Formula & Symmetry & Theory & Remark & Result \\
\hline
AgBr2 & C2/m & r²SCAN+rVV10 & - & magnetic moment 0.00 μB/atom \\
half-Heusler SnPdTi & F$\bar{4}$3m & DD-r²SCANH with spin-orbit coupling & - & calculated band gap 0.69 eV \\
GaSc$_{3}$S & Pnma & r²SCAN & the magnetic order is undecided & magnetic moment 0.00 μB/atom \\
RuTiBiO$_{6}$ & P312 & r²SCAN & - & bulk modulus 149 GPa \\